Relaxed structures from a DFT study of Sb at the coincidence interface of Mo(110) with Al-terminated α-Al2O3(0001)

They can include metastable forms and reference structures, such as a clean host or a free molecule. Learned potentials proposed many of the starting structures, and made any amorphous part.

A periodic cell (Al32Mo69O48Sb), relaxed in r2SCAN with the first 27 atoms held:
150
Lattice="6.3667 5.1451 0 -5.4572 7.7176 0 0.1768 0.0924 24.0714" pbc="T T T"
O 5.239 6.445 20.442
O 1.099 3.025 20.467
O 3.167 4.872 20.519
O 0.704 5.77 20.513
O -1.648 6.896 20.548
O 0.429 8.667 20.546
O -2.083 9.647 20.523
O 0.149 11.355 20.457
O -1.373 4.248 20.568
O 2.981 7.551 20.59
O -4.165 8.044 20.561
O 2.474 10.257 20.609
Al -0.515 2.808 21.089
Al 4.003 3.462 21.083
Al -3.272 6.664 21.111
Al 1.34 7.282 21.09
Mo -1.256 5.036 23.339
Mo 3.264 7.663 23.337
Mo 2.335 2.534 23.378
Mo 1.412 5.126 23.393
Mo -4.881 7.73 23.399
Mo 2.358 10.253 23.37
Mo 4.191 5.142 23.454
Mo -2.11 7.685 23.47
Mo -0.348 10.283 23.501
Mo 0.545 7.733 23.584
Mo -0.367 2.527 23.663
Mo 1.309 1.152 1.515
Mo 3.086 3.736 1.486
Mo -2.374 3.752 1.498
Mo 0.392 3.768 1.54
Mo -3.248 6.311 1.477
Mo -0.539 6.297 1.526
Mo 2.2 6.322 1.501
Mo -1.454 8.905 1.541
Mo 1.316 8.891 1.537
Mo 0.396 11.458 1.493
Mo 4.896 6.286 1.568
Mo -1.444 5.021 3.741
Mo 1.294 5.025 3.748
Mo 4.022 5.024 3.747
Mo -0.529 10.176 3.749
Mo 2.202 10.173 3.75
Mo -0.526 2.454 3.753
Mo 2.205 2.455 3.752
Mo -5.067 7.598 3.754
Mo -2.351 7.594 3.753
Mo 0.382 7.597 3.76
Mo 3.107 7.605 3.76
Mo 1.285 1.157 5.971
Mo -2.35 3.742 5.985
Mo 0.385 3.739 5.976
Mo 3.115 3.741 5.981
Mo -3.246 6.312 5.974
Mo -0.518 6.324 5.973
Mo 2.214 6.307 5.984
Mo 4.92 6.305 5.973
Mo -1.441 8.89 5.984
Mo 1.289 8.884 5.986
Mo 0.387 11.444 5.971
Mo -0.532 2.446 8.188
Mo 2.219 2.455 8.211
Mo -1.425 5.028 8.193
Mo 1.292 5.047 8.197
Mo 4.028 5.004 8.193
Mo -5.093 7.585 8.182
Mo -2.333 7.609 8.193
Mo 0.393 7.607 8.173
Mo 3.111 7.598 8.204
Mo -0.519 10.164 8.222
Mo 2.193 10.167 8.226
Mo 1.21 1.094 10.354
Mo -2.316 3.731 10.389
Mo 3.04 3.671 10.448
Mo 0.46 3.769 10.371
Mo 2.215 6.288 10.38
Mo -3.144 6.385 10.41
Mo -0.485 6.364 10.402
Mo 4.884 6.346 10.466
Mo 1.385 8.819 10.492
Mo -1.401 8.907 10.457
Sb 0.382 11.415 10.689
Mo 2.151 1.983 12.39
Mo -0.45 2.621 12.374
Mo -1.358 5.065 12.374
Mo 2.486 10.361 12.456
Al 2.966 7.71 12.868
Al 1.697 4.68 13.139
Al 6.089 5.219 13.302
Al -0.936 8.467 13.289
O 0.016 4.359 13.912
O 2.304 6.235 13.872
O 4.422 7.64 13.95
O 1.635 11.616 13.935
O 0.462 1.617 14.016
O 2.459 3.289 14.044
O -2.343 5.586 14.042
O -0.242 7.012 14.017
O -2.643 8.395 13.992
O 1.895 8.801 13.962
O 4.572 5.01 14.082
O -0.402 9.964 14.075
Al 4.073 3.505 14.931
Al -3.251 6.843 14.956
Al 1.265 7.36 14.97
Al -0.567 2.909 15.076
Al -0.853 5.692 15.292
Al 3.773 6.213 15.267
Al 1.014 10.089 15.268
Al 1.94 1.819 15.351
O 0.75 5.953 16.14
O -4.1 7.958 16.134
O 0.889 3.07 16.204
O -1.375 4.11 16.152
O 3.185 4.693 16.151
O 5.296 6.646 16.199
O -1.842 6.951 16.212
O 2.741 7.527 16.168
O 0.483 8.532 16.194
O -1.973 9.856 16.212
O 2.558 10.503 16.171
O 0.025 11.401 16.203
Al 3.409 9.094 17.045
Al 1.615 4.602 17.06
Al 6.15 5.224 17.059
Al -1.12 8.459 17.093
Al -0.445 2.838 17.637
Al 4.097 3.478 17.557
Al -3.188 6.686 17.586
Al 1.361 7.352 17.574
O 0.414 1.424 18.344
O 4.76 5.027 18.329
O 2.478 3.383 18.358
O 0.214 4.398 18.351
O -2.343 5.304 18.396
O 2.219 5.963 18.362
O -0.257 7.218 18.382
O 4.292 7.897 18.38
O -2.525 8.233 18.375
O 2.042 8.88 18.381
O -0.52 9.781 18.371
O 1.573 11.722 18.38
Al 1.912 1.763 19.4
Al -0.794 5.647 19.415
Al 3.759 6.285 19.386
Al 1.001 10.111 19.415
Al 1.65 4.523 19.633
Al 6.166 5.148 19.639
Al -1.103 8.386 19.679
Al 3.472 9.051 19.678

A periodic cell (Al32Mo69O48Sb), relaxed in r2SCAN with the first 27 atoms held:
150
Lattice="6.3667 5.1451 0 -5.4572 7.7176 0 0.1768 0.0924 24.0714" pbc="T T T"
O 5.239 6.445 20.442
O 1.099 3.025 20.467
O 3.167 4.872 20.519
O 0.704 5.77 20.513
O -1.648 6.896 20.548
O 0.429 8.667 20.546
O -2.083 9.647 20.523
O 0.149 11.355 20.457
O -1.373 4.248 20.568
O 2.981 7.551 20.59
O -4.165 8.044 20.561
O 2.474 10.257 20.609
Al -0.515 2.808 21.089
Al 4.003 3.462 21.083
Al -3.272 6.664 21.111
Al 1.34 7.282 21.09
Mo -1.256 5.036 23.339
Mo 3.264 7.663 23.337
Mo 2.335 2.534 23.378
Mo 1.412 5.126 23.393
Mo -4.881 7.73 23.399
Mo 2.358 10.253 23.37
Mo 4.191 5.142 23.454
Mo -2.11 7.685 23.47
Mo -0.348 10.283 23.501
Mo 0.545 7.733 23.584
Mo -0.367 2.527 23.663
Mo 1.311 1.15 1.517
Mo 3.086 3.735 1.482
Mo -2.373 3.753 1.494
Mo 0.392 3.766 1.542
Mo -3.247 6.309 1.474
Mo -0.539 6.298 1.528
Mo 2.198 6.322 1.5
Mo -1.456 8.905 1.542
Mo 1.316 8.89 1.538
Mo 0.395 11.459 1.489
Mo 4.896 6.289 1.566
Mo -0.528 2.455 3.747
Mo -1.448 5.023 3.742
Mo 1.293 5.022 3.745
Mo 4.021 5.021 3.746
Mo -5.062 7.595 3.748
Mo -0.531 10.175 3.746
Mo 2.195 10.175 3.741
Mo 2.198 2.453 3.755
Mo -2.346 7.594 3.756
Mo 0.38 7.594 3.754
Mo 3.106 7.604 3.76
Mo 1.284 1.159 5.965
Mo -2.344 3.74 5.97
Mo 0.388 3.738 5.978
Mo 3.12 3.74 5.979
Mo -3.25 6.319 5.979
Mo -0.514 6.32 5.97
Mo 2.199 6.31 5.976
Mo 4.925 6.298 5.968
Mo -1.441 8.891 5.971
Mo 1.294 8.889 5.984
Mo 0.386 11.442 5.981
Mo -0.534 2.441 8.182
Mo 2.225 2.449 8.2
Mo -1.421 5.027 8.186
Mo 1.31 5.021 8.185
Mo 4.019 5.013 8.172
Mo -5.105 7.585 8.197
Mo -2.337 7.606 8.197
Mo 0.4 7.615 8.16
Mo 3.131 7.572 8.197
Mo -0.521 10.162 8.225
Mo 2.21 10.161 8.205
Mo 1.161 1.062 10.378
Mo -2.323 3.733 10.375
Mo 0.456 3.764 10.361
Mo -0.479 6.269 10.372
Mo 2.228 6.283 10.371
Mo -3.215 6.355 10.393
Mo 0.396 11.429 10.398
Mo 3.073 3.771 10.454
Mo 4.892 6.272 10.481
Mo 1.424 8.916 10.453
Sb -1.384 8.884 10.725
Mo 1.995 1.991 12.417
Mo -0.519 2.594 12.358
Mo -1.4 5.035 12.368
Mo 2.357 10.338 12.419
Al 2.938 7.691 12.848
Al 6.043 5.086 13.119
Al 1.67 4.664 13.158
Al -0.997 8.468 13.522
O 0.448 1.589 13.942
O 0.002 4.383 13.942
O 2.297 6.225 13.876
O 4.398 7.643 13.945
O 1.893 8.803 13.944
O -0.221 7.022 14.036
O -2.692 8.375 14.016
O 1.609 11.577 13.956
O 2.452 3.278 14.074
O 4.583 5.005 14.067
O -2.314 5.601 14.05
O -0.413 9.988 14.084
Al 4.058 3.531 14.942
Al -3.275 6.809 14.963
Al 1.287 7.359 14.984
Al -0.57 2.908 15.059
Al 3.786 6.212 15.243
Al -0.851 5.679 15.292
Al 1.014 10.111 15.28
Al 1.93 1.81 15.369
O -4.106 7.948 16.141
O 0.884 3.065 16.199
O -1.374 4.099 16.161
O 3.186 4.703 16.152
O 0.751 5.96 16.152
O 5.302 6.644 16.182
O -1.842 6.952 16.214
O 2.745 7.528 16.166
O 0.48 8.541 16.185
O -1.973 9.847 16.215
O 2.56 10.497 16.177
O 0.016 11.402 16.213
Al 1.617 4.603 17.061
Al 6.145 5.228 17.057
Al -1.119 8.455 17.104
Al 3.411 9.089 17.05
Al -0.45 2.842 17.628
Al 4.1 3.476 17.565
Al -3.188 6.689 17.591
Al 1.362 7.347 17.579
O 0.411 1.426 18.341
O 4.76 5.029 18.329
O 2.478 3.383 18.355
O 0.215 4.397 18.35
O -2.343 5.303 18.398
O 2.22 5.962 18.366
O -0.257 7.22 18.383
O 4.291 7.894 18.38
O -2.525 8.233 18.379
O 2.041 8.878 18.38
O -0.52 9.779 18.374
O 1.572 11.72 18.383
Al 1.909 1.762 19.401
Al -0.794 5.645 19.416
Al 3.76 6.285 19.389
Al 1.002 10.112 19.417
Al 1.65 4.523 19.634
Al 6.166 5.148 19.639
Al -1.104 8.386 19.684
Al 3.472 9.051 19.68

A periodic cell (Al32Mo69O48Sb), relaxed in r2SCAN with the first 27 atoms held:
150
Lattice="6.3667 5.1451 0 -5.4572 7.7176 0 0.1768 0.0924 24.0714" pbc="T T T"
O 5.239 6.445 20.442
O 1.099 3.025 20.467
O 3.167 4.872 20.519
O 0.704 5.77 20.513
O -1.648 6.896 20.548
O 0.429 8.667 20.546
O -2.083 9.647 20.523
O 0.149 11.355 20.457
O -1.373 4.248 20.568
O 2.981 7.551 20.59
O -4.165 8.044 20.561
O 2.474 10.257 20.609
Al -0.515 2.808 21.089
Al 4.003 3.462 21.083
Al -3.272 6.664 21.111
Al 1.34 7.282 21.09
Mo -1.256 5.036 23.339
Mo 3.264 7.663 23.337
Mo 2.335 2.534 23.378
Mo 1.412 5.126 23.393
Mo -4.881 7.73 23.399
Mo 2.358 10.253 23.37
Mo 4.191 5.142 23.454
Mo -2.11 7.685 23.47
Mo -0.348 10.283 23.501
Mo 0.545 7.733 23.584
Mo -0.367 2.527 23.663
Mo 1.317 1.159 1.515
Mo 3.091 3.744 1.483
Mo -2.37 3.76 1.497
Mo 0.394 3.771 1.542
Mo -3.244 6.315 1.476
Mo -0.536 6.306 1.53
Mo 2.202 6.327 1.501
Mo -1.451 8.915 1.545
Mo 1.32 8.895 1.536
Mo 0.402 11.466 1.493
Mo 4.897 6.294 1.568
Mo -1.438 5.038 3.745
Mo 1.3 5.038 3.749
Mo 4.026 5.034 3.747
Mo -0.525 10.187 3.748
Mo -0.515 2.467 3.753
Mo 2.206 2.465 3.76
Mo -5.067 7.606 3.752
Mo -2.34 7.61 3.762
Mo 0.39 7.611 3.754
Mo 3.113 7.621 3.766
Mo 2.207 10.189 3.75
Mo 1.302 1.191 5.984
Mo -2.332 3.756 5.975
Mo 0.384 3.763 5.971
Mo 3.129 3.761 5.981
Mo -3.235 6.335 5.976
Mo -0.502 6.338 5.989
Mo 2.211 6.333 5.965
Mo 4.935 6.327 5.976
Mo -1.425 8.908 5.977
Mo 1.288 8.912 5.998
Mo 0.405 11.471 5.979
Mo 4.041 5.057 8.144
Mo -0.515 2.478 8.207
Mo 2.225 2.474 8.172
Mo -1.414 5.06 8.202
Mo 1.324 5.061 8.202
Mo -5.078 7.605 8.189
Mo -2.323 7.617 8.21
Mo 0.405 7.639 8.166
Mo 3.127 7.621 8.219
Mo -0.524 10.193 8.249
Mo 2.225 10.184 8.203
Mo 2.203 6.398 10.345
Mo 1.227 1.16 10.363
Mo -2.303 3.777 10.402
Mo 0.48 3.805 10.391
Mo -3.184 6.367 10.415
Mo -0.487 6.389 10.431
Mo -1.401 8.832 10.44
Mo 0.577 11.516 10.405
Mo 4.912 6.282 10.515
Mo 1.339 8.919 10.489
Sb 3.28 3.793 10.675
Mo 2.084 1.927 12.432
Mo -0.469 2.614 12.374
Mo -1.398 5.056 12.399
Mo 2.354 10.322 12.438
Al 2.971 7.674 12.841
Al 6.062 5.076 13.141
Al 1.587 4.676 13.226
Al -0.955 8.452 13.282
O 0.463 1.54 13.929
O 2.294 6.212 13.865
O 4.417 7.611 13.943
O 1.914 8.784 13.924
O 2.441 3.288 14.029
O -0.028 4.353 13.986
O -0.235 7.009 14.015
O -2.653 8.363 14.014
O 1.612 11.56 13.977
O 4.578 4.98 14.051
O -2.321 5.57 14.078
O -0.411 9.94 14.082
Al 4.065 3.493 14.92
Al -3.26 6.81 14.96
Al 1.266 7.359 14.965
Al -0.582 2.882 15.081
Al 3.781 6.186 15.239
Al -0.86 5.676 15.306
Al 1.004 10.1 15.277
Al 1.936 1.781 15.362
O 3.178 4.681 16.136
O 0.749 5.946 16.143
O -4.104 7.935 16.143
O 0.887 3.043 16.19
O -1.374 4.079 16.182
O 5.297 6.62 16.181
O -1.843 6.94 16.226
O 2.742 7.514 16.153
O 0.487 8.527 16.189
O -1.978 9.844 16.209
O 2.555 10.484 16.183
O 0.012 11.392 16.209
Al 3.401 9.077 17.048
Al 1.615 4.59 17.057
Al 6.145 5.213 17.057
Al -1.119 8.449 17.091
Al -0.454 2.838 17.634
Al 4.096 3.469 17.555
Al -3.188 6.679 17.591
Al 1.359 7.339 17.569
O 0.409 1.421 18.341
O 0.215 4.391 18.349
O 4.757 5.021 18.327
O 2.476 3.378 18.352
O -2.345 5.297 18.403
O 2.22 5.954 18.36
O -0.257 7.213 18.383
O 4.288 7.884 18.383
O -2.526 8.229 18.378
O 2.039 8.869 18.381
O -0.521 9.775 18.369
O 1.571 11.716 18.383
Al 1.91 1.76 19.398
Al -0.795 5.645 19.415
Al 3.759 6.283 19.386
Al 1.001 10.109 19.414
Al 1.651 4.523 19.631
Al 6.165 5.147 19.637
Al -1.104 8.385 19.678
Al 3.472 9.05 19.678

A periodic cell (Al32Mo69O48Sb), relaxed in r2SCAN with the first 27 atoms held:
150
Lattice="6.3667 5.1451 0 -5.4572 7.7176 0 0.1768 0.0924 24.0714" pbc="T T T"
O 5.239 6.445 20.442
O 1.099 3.025 20.467
O 3.167 4.872 20.519
O 0.704 5.77 20.513
O -1.648 6.896 20.548
O 0.429 8.667 20.546
O -2.083 9.647 20.523
O 0.149 11.355 20.457
O -1.373 4.248 20.568
O 2.981 7.551 20.59
O -4.165 8.044 20.561
O 2.474 10.257 20.609
Al -0.515 2.808 21.089
Al 4.003 3.462 21.083
Al -3.272 6.664 21.111
Al 1.34 7.282 21.09
Mo -1.256 5.036 23.339
Mo 3.264 7.663 23.337
Mo 2.335 2.534 23.378
Mo 1.412 5.126 23.393
Mo -4.881 7.73 23.399
Mo 2.358 10.253 23.37
Mo 4.191 5.142 23.454
Mo -2.11 7.685 23.47
Mo -0.348 10.283 23.501
Mo 0.545 7.733 23.584
Mo -0.367 2.527 23.663
Mo 1.305 1.15 1.513
Mo 3.082 3.738 1.481
Mo -2.383 3.754 1.489
Mo 0.389 3.767 1.536
Mo -3.255 6.311 1.471
Mo -0.548 6.297 1.526
Mo 2.192 6.322 1.498
Mo -1.463 8.906 1.54
Mo 1.308 8.889 1.534
Mo 0.39 11.46 1.488
Mo 4.892 6.291 1.567
Mo -0.55 2.455 3.743
Mo -1.452 5.028 3.735
Mo 1.28 5.025 3.741
Mo 4.006 5.02 3.741
Mo -5.081 7.596 3.747
Mo -0.544 10.178 3.741
Mo 2.186 10.178 3.745
Mo 2.186 2.455 3.755
Mo -2.36 7.6 3.75
Mo 0.368 7.603 3.752
Mo 3.093 7.608 3.754
Mo 2.187 6.313 5.949
Mo 1.265 1.169 5.961
Mo -2.368 3.738 5.968
Mo 0.368 3.748 5.965
Mo 3.109 3.744 5.971
Mo -3.272 6.314 5.968
Mo -0.546 6.321 5.958
Mo 4.915 6.311 5.963
Mo -1.457 8.889 5.981
Mo 1.262 8.89 5.974
Mo 0.358 11.453 5.985
Mo 1.262 5.022 8.134
Mo -0.54 2.457 8.191
Mo 2.208 2.452 8.192
Mo -1.463 5.034 8.189
Mo 3.982 5.029 8.193
Mo -5.115 7.597 8.194
Mo -2.377 7.6 8.178
Mo 0.383 7.614 8.162
Mo 3.108 7.612 8.165
Mo -0.542 10.169 8.209
Mo 2.171 10.176 8.204
Mo 1.234 1.118 10.348
Mo -2.361 3.741 10.397
Mo 0.447 3.781 10.371
Mo -3.274 6.349 10.387
Mo -0.606 6.336 10.394
Mo -1.467 8.892 10.448
Mo 0.39 11.448 10.429
Mo 3.124 3.63 10.454
Sb 2.171 6.284 10.519
Mo 4.953 6.313 10.477
Mo 1.271 8.957 10.485
Mo 2.124 2.019 12.397
Mo -0.488 2.592 12.356
Mo -1.423 5.048 12.372
Mo 2.283 10.32 12.415
Al 2.997 7.795 12.964
Al 6.052 5.112 13.154
Al 1.675 4.639 13.271
Al -0.939 8.477 13.285
O 2.304 6.251 13.826
O 0.457 1.585 13.946
O 0.003 4.377 13.951
O -0.22 7.039 14.019
O 4.438 7.633 13.983
O -2.641 8.394 13.987
O 1.919 8.825 14.014
O 1.621 11.596 13.955
O 2.465 3.262 14.104
O 4.577 4.999 14.076
O -2.307 5.591 14.062
O -0.387 9.955 14.094
Al 4.094 3.5 14.946
Al -3.246 6.836 14.936
Al 1.264 7.359 14.988
Al -0.54 2.895 15.079
Al -0.852 5.687 15.286
Al 3.805 6.201 15.275
Al 1.025 10.095 15.295
Al 1.96 1.798 15.356
O 0.76 5.943 16.134
O -4.09 7.948 16.132
O 0.905 3.054 16.204
O -1.359 4.091 16.168
O 3.193 4.694 16.152
O 5.318 6.636 16.201
O -1.832 6.95 16.215
O 2.753 7.512 16.165
O 0.498 8.528 16.215
O -1.958 9.848 16.226
O 2.572 10.498 16.186
O 0.031 11.398 16.219
Al 3.421 9.087 17.049
Al 1.624 4.597 17.064
Al 6.164 5.221 17.063
Al -1.114 8.449 17.098
Al -0.443 2.838 17.634
Al 4.105 3.471 17.568
Al -3.18 6.68 17.579
Al 1.367 7.351 17.584
O 0.418 1.423 18.346
O 4.765 5.025 18.331
O 2.484 3.382 18.36
O 0.221 4.395 18.351
O -2.337 5.3 18.4
O 2.222 5.96 18.364
O -0.252 7.212 18.387
O 4.296 7.89 18.383
O -2.521 8.228 18.378
O 2.049 8.877 18.385
O -0.514 9.776 18.38
O 1.58 11.721 18.383
Al 1.914 1.761 19.4
Al -0.792 5.646 19.414
Al 3.762 6.284 19.387
Al 1.005 10.111 19.418
Al 1.651 4.522 19.634
Al 6.168 5.148 19.639
Al -1.103 8.385 19.681
Al 3.474 9.051 19.678

A periodic cell (Al32Mo69O48Sb), relaxed in r2SCAN with the first 27 atoms held:
150
Lattice="6.3667 5.1451 0 -5.4572 7.7176 0 0.1768 0.0924 24.0714" pbc="T T T"
O 5.239 6.445 20.442
O 1.099 3.025 20.467
O 3.167 4.872 20.519
O 0.704 5.77 20.513
O -1.648 6.896 20.548
O 0.429 8.667 20.546
O -2.083 9.647 20.523
O 0.149 11.355 20.457
O -1.373 4.248 20.568
O 2.981 7.551 20.59
O -4.165 8.044 20.561
O 2.474 10.257 20.609
Al -0.515 2.808 21.089
Al 4.003 3.462 21.083
Al -3.272 6.664 21.111
Al 1.34 7.282 21.09
Mo -1.256 5.036 23.339
Mo 3.264 7.663 23.337
Mo 2.335 2.534 23.378
Mo 1.412 5.126 23.393
Mo -4.881 7.73 23.399
Mo 2.358 10.253 23.37
Mo 4.191 5.142 23.454
Mo -2.11 7.685 23.47
Mo -0.348 10.283 23.501
Mo 0.545 7.733 23.584
Mo -0.367 2.527 23.663
Mo 1.306 1.151 1.517
Mo 3.084 3.737 1.483
Mo -2.377 3.753 1.497
Mo 0.389 3.764 1.542
Mo -3.253 6.309 1.474
Mo -0.54 6.297 1.528
Mo 2.195 6.322 1.5
Mo -1.46 8.904 1.543
Mo 1.312 8.889 1.536
Mo 0.392 11.457 1.492
Mo 4.893 6.287 1.567
Mo -1.455 5.025 3.743
Mo 4.013 5.02 3.744
Mo -0.538 10.178 3.746
Mo -0.536 2.454 3.752
Mo 2.192 2.451 3.758
Mo 1.289 5.021 3.751
Mo -5.073 7.595 3.756
Mo -2.349 7.597 3.754
Mo 0.376 7.597 3.754
Mo 3.1 7.604 3.761
Mo 2.195 10.176 3.752
Mo 1.27 1.165 5.968
Mo -2.346 3.738 5.974
Mo 0.375 3.743 5.978
Mo 3.121 3.737 5.994
Mo -3.266 6.308 5.985
Mo -0.529 6.314 5.971
Mo 2.2 6.308 5.967
Mo 4.909 6.306 5.989
Mo -1.456 8.883 5.978
Mo 1.279 8.884 5.983
Mo 0.372 11.448 5.977
Mo 0.376 7.594 8.135
Mo -0.548 2.449 8.195
Mo 2.212 2.453 8.198
Mo -1.439 5.037 8.212
Mo 1.299 5.023 8.202
Mo 4.003 5.016 8.175
Mo -5.118 7.591 8.216
Mo -2.358 7.607 8.177
Mo 3.1 7.594 8.223
Mo -0.518 10.17 8.233
Mo 2.212 10.171 8.184
Mo 1.185 1.127 10.357
Mo 0.456 3.74 10.376
Mo -2.327 3.756 10.41
Mo 2.234 6.179 10.373
Mo -3.209 6.365 10.447
Mo -0.495 6.373 10.421
Mo 0.386 11.507 10.371
Mo 3.119 3.691 10.484
Mo 4.891 6.277 10.504
Mo -1.56 8.862 10.455
Sb 1.197 8.822 10.618
Mo 2.115 1.949 12.421
Mo -0.467 2.597 12.375
Mo -1.341 5.061 12.393
Mo 2.541 10.386 12.491
Al 3.028 7.628 12.863
Al 1.69 4.665 13.141
Al 6.068 5.105 13.16
Al -0.98 8.458 13.324
O 1.916 8.749 13.847
O 0.019 4.365 13.937
O 2.32 6.204 13.886
O 0.459 1.571 13.971
O 2.454 3.272 14.046
O -2.337 5.613 14.045
O -0.233 7.012 14.011
O 4.438 7.622 13.966
O -2.657 8.383 14.031
O 1.622 11.584 13.98
O 4.591 4.991 14.073
O -0.401 9.947 14.081
Al 4.07 3.501 14.925
Al 1.284 7.362 14.949
Al -3.263 6.835 14.98
Al -0.553 2.895 15.075
Al -0.842 5.691 15.298
Al 3.794 6.195 15.262
Al 1.004 10.118 15.274
Al 1.939 1.802 15.363
O 3.189 4.686 16.15
O 0.759 5.96 16.143
O 0.895 3.06 16.202
O -1.368 4.104 16.151
O 5.307 6.639 16.202
O -1.836 6.946 16.221
O 2.751 7.529 16.151
O -4.096 7.951 16.16
O 0.496 8.537 16.172
O -1.97 9.85 16.215
O 2.561 10.489 16.167
O 0.02 11.4 16.212
Al 3.414 9.089 17.042
Al 1.62 4.601 17.059
Al 6.15 5.221 17.064
Al -1.109 8.457 17.091
Al -0.444 2.835 17.636
Al 4.096 3.474 17.557
Al -3.182 6.691 17.598
Al 1.367 7.347 17.563
O 0.414 1.423 18.349
O 0.216 4.397 18.348
O 4.761 5.024 18.331
O 2.479 3.382 18.358
O -2.341 5.302 18.397
O 2.223 5.962 18.359
O -0.251 7.22 18.378
O 4.294 7.895 18.379
O -2.519 8.234 18.38
O 2.044 8.877 18.377
O -0.516 9.779 18.369
O 1.576 11.718 18.384
Al 1.913 1.762 19.402
Al -0.792 5.646 19.414
Al 3.76 6.284 19.387
Al 1.003 10.11 19.414
Al 1.651 4.523 19.633
Al 6.166 5.148 19.641
Al -1.102 8.386 19.679
Al 3.472 9.05 19.677

A periodic cell (Al32Mo69O48Sb), relaxed in r2SCAN with the first 27 atoms held:
150
Lattice="6.3667 5.1451 0 -5.4572 7.7176 0 0.1768 0.0924 24.0714" pbc="T T T"
O 5.239 6.445 20.442
O 1.099 3.025 20.467
O 3.167 4.872 20.519
O 0.704 5.77 20.513
O -1.648 6.896 20.548
O 0.429 8.667 20.546
O -2.083 9.647 20.523
O 0.149 11.355 20.457
O -1.373 4.248 20.568
O 2.981 7.551 20.59
O -4.165 8.044 20.561
O 2.474 10.257 20.609
Al -0.515 2.808 21.089
Al 4.003 3.462 21.083
Al -3.272 6.664 21.111
Al 1.34 7.282 21.09
Mo -1.256 5.036 23.339
Mo 3.264 7.663 23.337
Mo 2.335 2.534 23.378
Mo 1.412 5.126 23.393
Mo -4.881 7.73 23.399
Mo 2.358 10.253 23.37
Mo 4.191 5.142 23.454
Mo -2.11 7.685 23.47
Mo -0.348 10.283 23.501
Mo 0.545 7.733 23.584
Mo -0.367 2.527 23.663
Mo 1.31 1.154 1.517
Mo 3.086 3.74 1.483
Mo -2.373 3.755 1.495
Mo 0.393 3.767 1.541
Mo -3.249 6.31 1.477
Mo -0.538 6.3 1.527
Mo 2.199 6.324 1.5
Mo -1.457 8.907 1.542
Mo 1.313 8.891 1.535
Mo 0.396 11.46 1.489
Mo 4.897 6.288 1.565
Mo -1.449 5.023 3.745
Mo 1.288 5.023 3.747
Mo 4.019 5.021 3.743
Mo -5.069 7.601 3.75
Mo -0.535 10.18 3.749
Mo 2.201 10.178 3.746
Mo -0.534 2.458 3.755
Mo 2.198 2.455 3.755
Mo -2.348 7.599 3.755
Mo 0.378 7.598 3.754
Mo 3.101 7.603 3.754
Mo 1.286 1.165 5.977
Mo -2.347 3.747 5.982
Mo 0.387 3.743 5.971
Mo 3.11 3.752 5.992
Mo -3.26 6.316 5.971
Mo -0.524 6.32 5.97
Mo 2.207 6.314 5.967
Mo 4.923 6.309 5.971
Mo -1.452 8.893 5.977
Mo 1.286 8.891 5.974
Mo 0.384 11.447 5.978
Mo 0.394 7.629 8.116
Mo -0.537 2.444 8.194
Mo 2.22 2.464 8.197
Mo -1.445 5.014 8.178
Mo 1.288 5.027 8.209
Mo 4.029 5.015 8.177
Mo -5.104 7.597 8.194
Mo -2.354 7.594 8.2
Mo 3.115 7.575 8.206
Mo -0.529 10.18 8.213
Mo 2.183 10.164 8.217
Mo 2.32 6.294 10.349
Mo 1.204 1.121 10.363
Mo -2.365 3.738 10.393
Mo 0.461 3.753 10.389
Mo -3.266 6.325 10.396
Mo 0.403 11.447 10.426
Mo 3.122 3.726 10.49
Mo 4.916 6.264 10.491
Sb -0.426 6.498 10.517
Mo 1.292 8.886 10.516
Mo -1.476 9.037 10.464
Mo 2.104 1.958 12.404
Mo -0.509 2.614 12.375
Mo -1.502 4.996 12.402
Mo 2.274 10.281 12.435
Al 2.964 7.663 12.853
Al 1.676 4.643 13.186
Al 6.053 5.109 13.15
Al -0.944 8.518 13.316
O 0.45 1.571 13.942
O 0.006 4.356 13.941
O 2.291 6.215 13.869
O 1.916 8.79 13.946
O -0.235 7.041 13.988
O 4.406 7.629 13.959
O -2.645 8.379 13.996
O 1.621 11.583 13.957
O 2.457 3.26 14.063
O 4.579 4.998 14.072
O -2.314 5.544 14.107
O -0.385 9.976 14.111
Al 4.072 3.513 14.941
Al -3.251 6.821 14.947
Al 1.262 7.359 14.965
Al -0.56 2.891 15.071
Al -0.849 5.678 15.288
Al 3.784 6.203 15.257
Al 1.01 10.109 15.311
Al 1.946 1.799 15.353
O 3.184 4.692 16.148
O 0.75 5.951 16.134
O -4.097 7.944 16.133
O 0.895 3.053 16.196
O -1.361 4.085 16.174
O 5.303 6.635 16.191
O -1.836 6.947 16.214
O 2.742 7.521 16.161
O 0.489 8.53 16.197
O -1.969 9.849 16.218
O 2.56 10.494 16.191
O 0.02 11.405 16.224
Al 3.414 9.082 17.048
Al 1.616 4.596 17.057
Al 6.154 5.226 17.06
Al -1.119 8.451 17.094
Al -0.45 2.841 17.627
Al 4.099 3.474 17.566
Al -3.185 6.681 17.584
Al 1.363 7.348 17.572
O 0.412 1.425 18.342
O 0.218 4.395 18.349
O 4.76 5.027 18.332
O 2.479 3.381 18.358
O -2.341 5.3 18.4
O 2.219 5.959 18.361
O -0.255 7.215 18.383
O 4.292 7.89 18.383
O -2.524 8.229 18.377
O 2.043 8.875 18.383
O -0.518 9.777 18.374
O 1.576 11.722 18.384
Al 1.911 1.762 19.398
Al -0.793 5.646 19.413
Al 3.76 6.284 19.385
Al 1.003 10.111 19.415
Al 1.651 4.523 19.631
Al 6.166 5.148 19.638
Al -1.103 8.386 19.679
Al 3.473 9.05 19.677
